DFT results

r2SCAN+rVV10 run on NaSr3AlAs2Se2 (space group P2/m) finished: bulk modulus B0 = 46 GPa
r2SCAN run on monoclinic Li7Ag32AuF40 (space group P2), (100) surface plane finished: E_surf = 0.46 J m-2
r2SCAN+rVV10 run on tetragonal AgCd2GaTe4 (space group I-42m) finished: ΔHf = -0.40 eV atom⁻¹
HSEsol run on triclinic Tl2TiO3 (space group P-1) finished: volume per atom = 18.7 Å³ per atom
BEEF-vdW run on rhombohedral Ca3Ag2 (space group R-3) finished: mass per unit volume = 3.62 g/cm³, density of states at the Fermi energy = 0.68 per eV per atom
r2SCAN+rVV10 run on TlF3 (space group Pnma) finished: net spin moment = 0.00 μB per atom
r2SCAN run on tetragonal YScSb (space group P4/nmm) (remark: the magnetic order is undecided) finished: net spin moment = 0.12 μB per atom
r2SCAN run on monoclinic HgMnTe3O12 (space group P2) finished: net spin moment = 0.00 μB per atom